DFT results

When the reaction [C4H10O3P]H* + Ru(EtCp)2 → [C4H10O3P]Ru(EtCp)* + EtCpH (Ru(EtCp)2 = bis(ethylcyclopentadienyl)ruthenium) at a full inhibitor layer of butylphosphonic acid (bound by BuPO3H2 → PC4H10O3* + ½ H2; 5.4 per nm²) on clean W(110) (1.48 nm² cell) is calculated with r2SCAN+rVV10 (remark: not checked against measurements; from a constrained structure, not a true saddle), the saddle-point energy relative to the isolated reactants is 6.71 eV and the surface reaction barrier starting from the adsorbed state is 7.30 eV. We ran rev-vdW-DF2//r2SCAN+rVV10 on the reaction APTES → SiC9H23NO3* (in which the surface's N-Si bond parts; APTES = (3-aminopropyl)triethoxysilane) on NH2/NH-terminated amorphous Si3N4 (4.3 NH2/nm², 4.3 NH/nm²) (1.16 nm² cell) (remark: r2SCAN+rVV10 missed its lab check on barriers; its edge-sharing tetrahedra may be unusually reactive; one patch of a glass that a learned potential made; the slab has a lower form) and found that its saddle-point energy relative to the isolated reactants is 0.22 eV. When the reaction O-H* + RuCpEt(CO)2 → O-Ru(C5H5)(CO)2* + C2H6 (RuCpEt(CO)2 = dicarbonyl(cyclopentadienyl)(ethyl)ruthenium) at a full inhibitor layer of (dimethylamino)trimethylsilane (bound by SiMe3(NMe2) + H* → SiC3H9* + C2H7N; 2.8 per nm²) on amorphous SiO2 with 4.1 OH per nm² (1.45 nm² cell) is calculated with r2SCAN+rVV10 (remark: not checked against measurements; from a constrained structure, not a true saddle; one patch of a glass that a learned potential made; the slab has a lower form), the saddle-point energy relative to the isolated reactants is 3.28 eV, the surface reaction barrier starting from the adsorbed state is 3.88 eV and the ΔETS, inhibited minus uninhibited surface, each at its best site is 3.16 eV. We ran rev-vdW-DF2//r2SCAN+rVV10 on the reaction O-H* + Mo(PhEt)2 → O-Mo(PhEt)(PhEt·H)* (Mo(PhEt)2 = bis(ethylbenzene)molybdenum) at a full inhibitor layer of acetic acid (bound by AcOH + OH* → C2H3O2* + H2O; 5.4 per nm²) on amorphous Al2O3 with 7.2 OH/nm² (1.11 nm² cell) (remark: not checked against measurements; an unconfirmed saddle; one patch of a glass that a learned potential made; the reference layer relaxed to a lower form; the slab has a lower form) and found that its saddle-point energy relative to the isolated reactants is 4.14 eV, its surface reaction barrier starting from the adsorbed state is 4.80 eV and its ΔETS, inhibited minus uninhibited surface, each at its best site is 3.67 eV. When the reaction RuCp2 → C10H9Ru* + H* (by C-H scission, with the H going to the surface's N; RuCp2 = bis(cyclopentadienyl)ruthenium) at a full inhibitor layer of bis(dimethylamino)dimethylsilane (bound by SiMe2(NMe2)2 → SiC4H12N* + C2H6N*; 1.1 per nm²), less one molecule per cell, on TiN(100) (clean surface) (1.78 nm² cell) is calculated with r2SCAN+rVV10 (remark: not checked against measurements), the saddle-point energy relative to the isolated reactants is 0.12 eV, the surface reaction barrier starting from the adsorbed state is 0.96 eV, the ΔETS, inhibited minus uninhibited surface, each at its best site is -0.12 eV and the reaction energy before product desorption, relative to the separated reactants is -0.21 eV. We ran r2SCAN+rVV10 on the reaction [C4H9S]* + Ti(NMe2)4 → NMe2* + [C4H9S]Ti(NMe2)3 (Ti(NMe2)4 = tetrakis(dimethylamido)titanium) at a full inhibitor layer of butanethiol (bound by BuSH → C4H9S* + ½ H2; 5.7 per nm²), less one molecule per cell, on clean Ru(0001) (1.57 nm² cell) (remark: not checked against measurements; from a constrained structure, not a true saddle) and found that its saddle-point energy relative to the isolated reactants is 3.36 eV and its surface reaction barrier starting from the adsorbed state is 4.00 eV. We ran HSE06-D3(BJ)//r2SCAN+rVV10 on the reaction O-H* + Hf(NMe2)4 → O-Hf(NMe2)3* + HNMe2 (Hf(NMe2)4 = tetrakis(dimethylamido)hafnium) at a full inhibitor layer of butylamine (bound by BuNH2 + OH* → C4H10N* + H2O; 4.2 per nm²), less one molecule per cell, on amorphous HfO2 with 6.7 OH/nm² (1.19 nm² cell) (remark: not checked against measurements; from a constrained structure, not a true saddle; one patch of a glass that a learned potential made; the top may be a constrained point on the way into the layer) and found that its saddle-point energy relative to the isolated reactants is -0.38 eV and its ΔETS, inhibited minus uninhibited surface, each at its best site is 1.68 eV.